Calculated properties

With r2SCAN+rVV10, we obtain for the (011) surface of ThNH (Pnma) a surface energy of 1.15 J/m². Calculations on the orthorhombic Mg2ZnO3(130) surface (Immm) with r²SCAN yield a surface energy of 1.00 J/m². Calculations on the trigonal KGeSiH(11-20) surface (P3m1) with r2SCAN+rVV10 yield a surface energy of 0.93 J/m². With r²SCAN, we obtain for the hexagonal TiAs(10-12) surface (P63/mmc) a surface energy of 1.37 J/m². With r2SCAN+rVV10, we obtain for the (001) surface of Li2HfPtSb2 (P-4m2) a surface energy of 0.39 J/m². Calculations on the cubic LiMgPtSb(311) surface (F-43m) with r2SCAN+rVV10 (remark: perhaps lowered by a distortion) yield a surface energy of 0.69 J/m². Calculations on the cubic Li2PtGa(110) surface (F-43m) with GGA-PBE yield a surface energy of 0.91 J/m². With r²SCAN, we obtain for the (111) surface of B11 TiAu (P4/nmm) a surface energy of 1.73 J/m².